amorphous InGaZnO4 (cooled at 270 K/ps), O atom (bonded to 1 In and 2 Ga; 3.44 Å from the defect) at an O vacancy holding two H (charge +2; as one H on metal and a hydroxyl; the missing O was bonded to 2 In and 2 Zn; nearest metals Zn at 1.7 Å, Zn at 1.9 Å, In at 2.9 Å, In at 3.4 Å and Ga at 3.5 Å); LAK on r²SCAN geometries (remark: such values missed their lab check; a learned potential made the glass; includes a lasting rearrangement of the glass); nuclear quadrupole coupling constant C_Q of ¹⁷O 4.06 MHz